Calculated properties

DFT-PBEsol run on Al2 Ni5 in #166 finished: volume = 11.1 Å³/atom
vdW-DF3-opt2 run on NbAl3 in P63/mmc finished: density of states within about 0.2 eV of the Fermi level = 0.540 states/eV per atom
DFT-r2SCAN run on C1 In1 Y2 in #166 (remark: doubtful: the average over energy may be far from the value at the Fermi level itself, and can even change the other way) finished: density of states within about 0.2 eV of the Fermi level = 0.587 states/eV per atom
PET-OMAD-S+D3(BJ) (machine-learned potential) run on P2 S1 Se2 in #12 (remark: doubtful: it relaxed to a cell whose proportions differ from the given one's by over 8%) finished: volume = 18.6 Å³/atom
DFT-PBEsol run on BaIr in R-3m finished: formation energy = -0.17 eV/atom
DFT-HSE06 run on Sn4Pb in I4/m (remark: doubtful) finished: density of states within about 0.2 eV of the Fermi level = 0.409 states/eV per atom
DFT-r2SCAN run on Au1 Pt1 in #51 finished: volume = 16.5 Å³/atom
DFT-PBEsol run on Au2 Cu1 Hf1 in #123, constrained to the TaAu2Cu lattice finished: lowest optical phonon at the zone centre (negative if imaginary) = 87.91 cm⁻¹